Simulation summary

| crystal | theory | remark | result |
|---|---|---|---|
| melt-quenched amorphous 75.8HfO2-18.9TiO2-5.3La2O3 (mol%) | r2SCAN with HSE06's shift | a learned potential made the glass | calculated Tauc gap 4.51 eV; refractive index at 633 nm 2.126 |
| amorphous Ge50Pb37Hf13 oxide | r²SCAN | a learned potential made the glass | static dielectric constant 13.8 |
| melt-quenched amorphous 53.7Nb2O5-31.5Bi2O3-14.8SiO2 (mol%) | r2SCAN with HSE06's shift | a learned potential made the glass | calculated Tauc gap 3.96 eV; refractive index at 633 nm 2.181 |
| amorphous Sb20Ge17S47Te16 | r2SCAN+rVV10 | a learned potential made the glass | density 4.015 g/cm³; Young's modulus 17.7 GPa; mean coordination 2.58; mean bond length 2.454 Å; formation energy -0.178 eV/atom |